Computed values

Calculations on SiH3Cl adsorbed on Ni-terminated δ-Ni2Si(100) (axes b < a < c) precovered with 22.9 Ni per nm² (1.05 nm² cell) with rev-vdW-DF2 (remark: an adsorbed state may be short-lived; it may split as it lands) yield a shortest Si-Ni distance (adsorbate Si, surface Ni) of 2.27 Å, a shortest H-Ni distance (adsorbate H, surface Ni) of 1.50 Å, a r_max(Si–H), adsorbate-internal bonds of 1.88 Å and an internal Si-Cl bond length of the adsorbate of 2.12 Å.